Within DFT-PBEsol, Co3PdSi4TiV3 [Pm] is found to have a mean distance from Co to its 4 nearest neighbours of 2.267 Å and a mean distance from Pd to its 4 nearest neighbours of 2.352 Å. Cd2Co3MgO6 [Cm] was studied in DFT-PBE, where its mean distance from Co to its 4 nearest neighbours equals 1.976 Å.